Computed values

Task: estimate the r2SCAN result for a (111)-oriented surface of BN [#216] (asymmetric 18.8 Å slab cleaved across an interlayer gap of 1.56 Å to expose boron and nitrogen faces, positions optimized in the 1×1 cell, nitrogen face, N atom nearest the vacuum) (remark: may depend on the slab's thickness; the slab has begun to turn into another phase).
Answer: outward relaxation relative to the bulk-terminated position 0.88 Å, in-plane displacement from the bulk position 0.00 Å, Bader effective charge Q -2.24 e, nearest N–B separation 1.474 Å and atomic moment μat 0.02 Bohr magnetons

Q: What does r2SCAN give for the (001) surface of CuAl2 [I4/mcm] (C16 structure, 16.8 Å slab, relaxed in the 1×1 cell, cut between atomic planes 1.20 Å apart, with Cu outermost on one side and Al on the other, on the side cut with Al outermost, for the outermost Al atom)?
A: The outward relaxation relative to the bulk-terminated position is -0.24 Å, the minimum of 2 distinct lateral relaxations relative to the bulk site is 0.05 Å, the Δr∥ from the bulk site, the larger of its 2 distinct values is 0.06 Å, the net Bader charge, the lower of its 2 different values is 0.78 e, the Bader partial charge QB (max. of 2 distinct values) is 0.81 e and the shortest Al-Cu interatomic distance, lower of 2 distinct values is 2.453 Å.